Calculated properties

Q: What does PBE+D3(BJ) give for a 2D form of CuSb2GaSe5 [P3m1, No. 156] (2-layer slab)?
A: The ⟨dNN⟩ is 2.691 Å, the distance between the outermost atomic planes is 28.10 Å and the avg. interlayer spacing is 15.37 Å.

Q: What does PBEsol give for the (110) surface of HfZrNbN3 [I4mm, No. 107] (4.5 Å slab)?
A: The density of electronic states g(E) within roughly 0.2 eV on either side of the Fermi level is 0.447 states/eV per atom.

Task: estimate the LDA result for the (111) surface of Na2Te [Fm-3m, No. 225] (16.4 Å slab).
Answer: calculated minimum direct band gap 2.116 eV

Task: estimate the LDA result for the (110) surface of SnSi2 [I4_1/amd, No. 141] (7.0 Å slab).
Answer: ⟨dNN⟩ 2.475 Å, geometric slab thickness excluding atomic radii 6.109 Å and minimum distance between any two atoms 2.379 Å

Q: What does PBE+D3(BJ) give for substitutional I on the Te site in trigonal IrTe2 (substitution level 1/18) (remark: doubtful)?
A: The density of electronic states g(E) within roughly 0.4 eV on either side of the Fermi level is 0.484 states/eV per atom.

Q: What does revPBE give for ordered Ga0.5Al0.5P0.5Sb0.5 [R3m, No. 160] (remark: doubtful: it includes the strain energy of another functional's geometry)?
A: The heat of formation is -0.2 eV atom⁻¹.

Task: estimate the SCAN result for substitutional S on the P site in Al2NP [P3m1, No. 156] (substitution level 1/9).
Answer: calculated E_LUMO − E_HOMO 0.000 eV

Task: estimate the LDA result for a 2D form of ordered ZrSSe0.5Te0.5 [Pm, No. 6] (1L) (remark: doubtful).
Answer: density of electronic states g(E) within roughly 0.2 eV on either side of the Fermi level 0.140 states/eV per atom

Q: What does PBEsol give for Rb4SeS4 [P-43m, No. 215] (remark: doubtful: it includes the strain energy of another functional's geometry)?
A: The heat of formation is -0.7 eV atom⁻¹.

Q: What does PBE give for the (10-10) surface of InTe [P6_3/mmc, No. 194] (15.0 Å slab)?
A: The electron work function is 4.6 eV.

Q: What does SevenNet-0 (machine-learned potential) give for a neutral K interstitial in K4I3Cl [Pm-3m] (32-atom cell, from the pure elements)?
A: The ΔEf is -1.0 eV.

Task: estimate the r2SCAN+rVV10 result for a neutral In-on-Ga antisite (next to 1 Ga and 3 Se) in ordered In0.5Ga0.5Se0.75Te0.25 [P1, No. 1] (+1% biaxial epitaxial strain on (100) (ordered-phase indexing), 32-atom simulation cell, elemental phases as reference).
Answer: ΔEf -0.2 eV

Task: estimate the r2SCAN result for the (110) surface of HgLi3 [Fm-3m, No. 225] (4.6 Å slab) (remark: doubtful: it includes the strain energy of another functional's geometry).
Answer: specific surface energy 0.6 J/m²

Q: What does optB88-vdW give for a 2D form of ordered MoS0.5Se1.5 [Cm, No. 8] (3-layer slab) (remark: doubtful)?
A: The ionization potential is 4.7 eV.

Task: estimate the PBE result for Ga5AlPN5 [Cm].
Answer: energy relative to the composition-weighted average of Ga5AlN6 and Ga5AlP6 in their Cm forms 135.9 meV per atom

Task: estimate the PET-MAD-S 1.6 (machine-learned potential) result for ordered Sn0.5Ge0.5 [P-3m1, No. 164].
Answer: volume per atom 29 Å3/atom

Task: estimate the r2SCAN+D3(BJ) result for ordered GaTe0.5Se0.5 [P3m1, No. 156] (remark: doubtful: it includes the strain energy of another functional's geometry).
Answer: heat of formation -0.5 eV atom⁻¹

Q: What does PBE give for ordered Al0.75Ga0.25As [P-43m, No. 215] (remark: doubtful)?
A: The static dielectric constant κ is 13.

Q: What does PBEsol give for the (110) surface of ordered CsGaBr1.5Cl1.5 [Fmm2, No. 42] (7.5 Å slab)?
A: The ionization potential is 5.7 eV.

Q: What does PBEsol give for ordered Hf0.8Zr0.2C [C2/m, No. 12]?
A: The volume per atom is 12 Å3/atom.

Q: What does PW91 give for the (001) surface of ZrPtSi [Pnma, No. 62] (11.4 Å slab)?
A: The electron work function is 3.6 eV.

Task: estimate the PBE result for ordered Si0.5Ge0.5 [P-6m2, No. 187].
Answer: unit cell dimension a 3.954 Å and lattice constant c 13.05 Å

Q: What does PBEsol give for substitutional N on the C site (next to 4 Nb and 2 Ta) in ordered Ta0.5Nb0.5C [P4/mmm, No. 123] (substitution level 1/16)?
A: The density of electronic states g(E) within roughly 0.4 eV on either side of the Fermi level is 0.326 states/eV per atom.

Task: estimate the PET-OMat-S (machine-learned potential) result for Ge7C [P3m1].
Answer: heat of formation 0.3 eV atom⁻¹

Task: estimate the PBE0@PBE result for the (11-20) surface of wurtzite GaAs (10.2 Å slab).
Answer: electron affinity (EA) 3.3 eV
Experiment gives GaAs (cubic, F-43m) an electron affinity of 4.07 eV.

Task: estimate the SevenNet-0 (machine-learned potential) result for PdSeO3 [P2_1/m, No. 11] (remark: doubtful: it includes the strain energy of another functional's geometry).
Answer: heat of formation -0.6 eV atom⁻¹

Task: estimate the PBE result for substitutional vanadium on the Ti site in TiSiO4 [I4_1md, No. 109] (16.7% V-doped).
Answer: cell spin magnetic moment 0.999 μ_B and max. atomic spin moment ms 0.977 μ_B

Q: What does PBEsol give for the (001) surface of C54 TiSi2 [Fddd] (6.4 Å film)?
A: The electron work function is 3.9 eV.
When TiSi2 (Fddd) is measured, the work function is 3.95 eV.

Q: What does vdW-DF-cx give for the (11-20) surface of CrMoCN [P3m1, No. 156] (8.4 Å slab) (remark: doubtful: it includes the strain energy of another functional's geometry)?
A: The specific surface energy is 3.0 J/m².

Q: What does optB88-vdW give for substitutional Y on the Hf site (next to 6 Se) in HfTaSe3Te [Pm, No. 6] (12.5% Y-doped) (remark: doubtful: the cells may differ in a second way, such as a distortion that only some of them made, so their differences needn't come from the stated change)?
A: The density of electronic states g(E) within roughly 0.4 eV on either side of the Fermi level is 0.347 states/eV per atom.

Task: estimate the GLLB-SC result for WSSe [P-3m1, No. 164].
Answer: reciprocal of the direction-averaged inverse hole effective mass 0.768 mₑ

Task: estimate the r2SCAN+D3(BJ) result for substitutional Cl on the Se site (next to 3 Hf) in ordered Hf0.5Ti0.5Se2 [P-3m1, No. 164] (25% Cl-doped).
Answer: density of electronic states g(E) within roughly 0.4 eV on either side of the Fermi level 0.432 states/eV per atom